First-principles data

Sb-for-Si substitution at the (113) twin interface in TiSi2 with the C54 structure, Γ = 1/0.72 atoms/nm², orthorhombic axes labelled so that a < b < c | RPBE (remark: not checked against measurements) | lowest segregation energy, referenced to a substitutional site in bulk TiSi2 (negative values favour segregation): -0.82 eV